First-principles data

| Formula | Space group | Functional | Computed bandgap [eV] | experiment |
|---|---|---|---|---|
| CsRbSCl6 | P42/mmc | WC | 2.06 | - |
| TiRu | P-6m2 | WC | 0.00 | TiRu (B2, Pm-3m): band gap = 0 eV (a metal, no gap) |